First-principles data

At the ωB97M-V//r2SCAN+rVV10 level, the reaction O-H* + Ru(tmm)(CO)3 → O-Ru(CO)3(tmm·H)* (Ru(tmm)(CO)3 = tricarbonyl(trimethylenemethane)ruthenium) at a full inhibitor layer of trimethoxy(propyl)silane (bound by Si(nPr)(OMe)3 + H* → SiC5H13O2* + CH4O; 2.8 per nm²), less one molecule per cell, on amorphous SiO2 with 4.1×10¹⁴ OH/cm² (1.45 nm² cell) (remark: not checked against measurements; an unconfirmed saddle; one patch of a glass that a learned potential made; the slab has a lower form) shows a transition-state energy relative to the separated reactants of 0.78 eV, an activation barrier relative to the adsorbed state of 1.66 eV and an increase in TS energy caused by the inhibitor, relative to the uninhibited surface, each at its best site of 0.65 eV.